{"compound": "AgAl3", "space_group": "I4/mmm, #139", "method": "PET-OMat-S (machine-learned potential)", "elastic stiffness c11 [GPa]": 96.03, "elastic stiffness c12 [GPa]": 74.00, "elastic stiffness c13 [GPa]": 62.37, "elastic stiffness c33 [GPa]": 117.7, "elastic stiffness c44 [GPa]": 2.11}
{"compound": "Heusler TiPd2Sn", "space_group": "Fm-3m, #225", "method": "PBEsol", "remark": "doubtful: the cell is unstable against strain in DFT", "elastic stiffness c11 [GPa]": 151.9, "elastic stiffness c12 [GPa]": 175.8, "elastic stiffness c44 [GPa]": 74.04}